{"formula": "tetragonal CaCdSe2", "sg": "P4/nmm, tetragonal", "xc": "r2SCAN+rVV10", "volume [Å³/atom]": 24.2}
{"formula": "monoclinic Al4Fe5Si", "sg": "C2/m, monoclinic", "xc": "r²SCAN", "volume [Å³/atom]": 11.9}